1. rhombohedral Y4Se3 (R-3m, No. 166): r2SCAN+rVV10 unscreened free-electron (Drude) plasma energy 2.36 eV, smallest principal Drude plasma energy ħω_p 1.82 eV, lowest volume plasmon energy E_p 15.67 eV, plasmonic quality factor −ε_1/ε_2 at 633 nm 1.1, solar-weighted absorptance of an optically thick sample 39 %, visible light transmittance of a 10 nm film 59 %